* MnNi6Hg in P4/mmm: SevenNet-l3i5 (machine-learned potential) elastic stiffness constant C44 85.35 GPa, Hill-averaged Poisson ratio 0.352, longitudinal acoustic velocity (polycrystalline average) 4.522 km/s, aggregate shear-wave velocity VS 2.159 km/s, Debye temperature ΘD from the average sound velocity 315.4 K
* RuAgF6 in P-31c, #163: DFT (PBEsol) elastic stiffness constant C44 11.04 GPa, largest atomic spin magnetic moment 1.664 Bohr magnetons, Hill-averaged Poisson ratio 0.255, longitudinal acoustic velocity (polycrystalline average) 2.181 km/s, aggregate shear-wave velocity VS 1.250 km/s, Debye temperature ΘD from the average sound velocity 167.5 K
* MnRu2PtNi4 in P4/mmm, #123: DFT (r2SCAN) (remark: doubtful) elastic stiffness constant C44 113.6 GPa, Hill-averaged Poisson ratio 0.307, longitudinal acoustic velocity (polycrystalline average) 5.122 km/s, aggregate shear-wave velocity VS 2.702 km/s, Debye temperature ΘD from the average sound velocity 385.9 K
* Zr2TiS3Se3 in R3: PET-MAD-S 1.6+D3(BJ) (machine-learned potential) elastic stiffness constant C44 9.54 GPa, Hill-averaged Poisson ratio 0.235
* Hg2Zn4SeTe5 in P3m1, #156: Stillinger-Weber (force field) elastic stiffness constant C44 18.07 GPa, Hill-averaged Poisson ratio 0.337, longitudinal acoustic velocity (polycrystalline average) 3.362 km/s, aggregate shear-wave velocity VS 1.667 km/s, Debye temperature ΘD from the average sound velocity 181.3 K
* BaSrTl2I6 in R3, #146: PET-MAD-S 1.6+D3(BJ) (machine-learned potential) elastic stiffness constant C44 4.34 GPa, Hill-averaged Poisson ratio 0.416, longitudinal acoustic velocity (polycrystalline average) 1.975 km/s, aggregate shear-wave velocity VS 0.748 km/s, Debye temperature ΘD from the average sound velocity 69.07 K
* Cu3Pt2Ni in P3m1: SevenNet-l3i5 (machine-learned potential) elastic stiffness constant C44 51.56 GPa, Hill-averaged Poisson ratio 0.361, longitudinal acoustic velocity (polycrystalline average) 4.740 km/s, aggregate shear-wave velocity VS 2.209 km/s, Debye temperature ΘD from the average sound velocity 313.6 K
* WMoCo8Al2 in P3m1, #156: DFT (r2SCAN) (remark: doubtful) elastic stiffness constant C44 52.24 GPa, Hill-averaged Poisson ratio 0.359, longitudinal acoustic velocity (polycrystalline average) 5.475 km/s, aggregate shear-wave velocity VS 2.571 km/s, Debye temperature ΘD from the average sound velocity 374.9 K